Simulation summary

- Pd₅PtSb₂ in Pbam, no. 55: DFT (PBEsol) ΔEf -0.35 eV atom⁻¹
- Al₇Ru₅Zn in Cmmm, no. 65: DFT (r2SCAN) ΔEf -0.66 eV atom⁻¹
- CHgTa₂ in P6₃/mmc, no. 194: r2SCAN+rVV10 ΔEf -0.43 eV atom⁻¹
- Cs₂S₄SnTe in I4/mcm, no. 140: r2SCAN+rVV10 ΔEf -0.85 eV atom⁻¹
- Dy₂O₇Ti₂ in Fd3̄m, no. 227: DFT (r2SCAN) ΔEf -3.67 eV atom⁻¹
- Al₆N₁₅Zr₂₀ in Amm2, no. 38: DFT (PBEsol) ΔEf -1.48 eV atom⁻¹
- Ba₄O₈Se₂Zr₃ in I4/mmm, no. 139: DFT (r2SCAN) ΔEf -3.25 eV atom⁻¹
- Ba₂In₂Pd₃PtTl₂ in P4̄m2, no. 115: DFT (r2SCAN) ΔEf -0.62 eV atom⁻¹
- CdIBr in Pmmn: rev-vdW-DF2 ΔEf -0.68 eV atom⁻¹
- CdAl2Te4 in Pc: r2SCAN+rVV10 ΔEf -0.55 eV atom⁻¹
- BaGa₂Te₄ in Cccm, no. 66: r2SCAN+rVV10 ΔEf -0.93 eV atom⁻¹
- HfN₂Ta in Pbcm, no. 57: DFT (r2SCAN) ΔEf -1.54 eV atom⁻¹
- ThOs2P2 in P4/nmm: DFT (r2SCAN) ΔEf -0.88 eV atom⁻¹
- Cs₃Mo₂N₅ in I4₁, no. 80: DFT (r2SCAN) ΔEf -0.56 eV atom⁻¹
- Os₂Si₃ in Pbcn, no. 60: DFT (r2SCAN) ΔEf -0.45 eV atom⁻¹; vs experimental value: formation enthalpy -49.5 kcal/mol, or -0.429 eV/atom (298 K)
- Cr2CN in P-6m2: DFT (r2SCAN) ΔEf -0.27 eV atom⁻¹
- GaGeKSe₄ in I4̄, no. 82: r2SCAN+rVV10 ΔEf -0.75 eV atom⁻¹
- Al₂Ga₂MgSe₆Te₂Zn in C2, no. 5: r2SCAN+rVV10 ΔEf -0.85 eV atom⁻¹
- GaIr₅Ta₄ in C2/m, no. 12: DFT (r2SCAN) ΔEf -0.61 eV atom⁻¹
- Nb8W7Si3B6 in I4/mcm: DFT (r2SCAN) ΔEf -0.59 eV atom⁻¹
- Ge₂N₄Si in P2₁/m, no. 11: DFT (r2SCAN) ΔEf -0.53 eV atom⁻¹
- CsMoSb in P6₃/m, no. 176: r2SCAN+rVV10 ΔEf -0.24 eV atom⁻¹
- Hg2HfBr6 in P-1: r2SCAN+rVV10 ΔEf -1.06 eV atom⁻¹
- Cs₂F₆GaIn in R3, no. 146: DFT (r2SCAN) ΔEf -2.77 eV atom⁻¹
- NbOsSb in P6̄2m, no. 189: DFT (r2SCAN) ΔEf 0.13 eV atom⁻¹
- Al₃Ir₄RbSb in P4/nmm, no. 129: r2SCAN+rVV10 ΔEf -0.78 eV atom⁻¹
- Al₃InS₆ in R3m, no. 160: HSE06+D3 ΔEf -1.07 eV atom⁻¹
- Co4AlN5 in I-4: DFT (r2SCAN) ΔEf -0.11 eV atom⁻¹
- FeNiP in Pnma: DFT (r2SCAN) ΔEf -0.44 eV atom⁻¹
- SrTiSiO5 in C2/c: DFT (r2SCAN) ΔEf -3.31 eV atom⁻¹
- Ge₂IrNi in P2₁/c, no. 14: r2SCAN+rVV10 ΔEf -0.36 eV atom⁻¹
- BeCu₅Ge₂Hg₂Te₁₀ in C2, no. 5: DFT (r2SCAN) ΔEf -0.16 eV atom⁻¹